Simulation summary

Q: What does PBEsol on r2SCAN geometries give for an added Re atom in a-Ti37Al27C36 (initially placed in the largest voids and relaxed, averaged over sites) (remark: not checked against measurements; a learned potential made the glass)?
A: The E_sol (ref. bulk Re) is -0.08 eV.

Task: estimate the RPBE on rescaled r2SCAN geometries result for C at a vacancy trap site in rhodium metal (space group Fm-3m, no. 225) (C adjacent to 5 Rh, including the cost of creating the vacancy, diamond as the carbon source) (remark: not checked against measurements).
Answer: energy of solution ΔE_sol (ZPE not included) 2.07 eV

Task: estimate the r2SCAN meta-GGA result for Mo incorporated on the Cu sublattice in copper dialuminide (space group I4/mcm, no. 140) (Δμi ≤ 0 and vacancy E_f ≥ 0 as the only bounds on the rich limits, no limits from other compounds) (remark: not checked against measurements).
Answer: Mo impurity formation energy in the Cu-rich limit, referenced to bulk Mo 1.36 eV and Mo impurity formation energy in the Al-rich limit, referenced to bulk Mo 0.88 eV

Q: What does r2SCAN+rVV10 on r2SCAN geometries give for an added Ru atom in a-Al3O3N (q = 0, average of the lowest-energy sites of the cells) (remark: not checked against measurements; a learned potential made the glass)?
A: The E_sol (ref. bulk Ru) is 4.15 eV and the solution energy relative to a free Ru atom is -2.52 eV.